Simulation summary

Within r2SCAN, tetragonal Ag8Te (I4/mmm, #139) is found to have a bulk modulus of 89 GPa. tetragonal CaNi2Si2 (P4/nmm, #129) was studied in r2SCAN, where its interband ε2 (0.5 eV) equals 86, its interband ε2 (0.75 eV) equals 52, its interband ε2 (1 eV) equals 36, its interband ε2 (1.25 eV) equals 18, its interband ε2 (1.5 eV) equals 14 and its interband ε2 (2 eV) equals 12.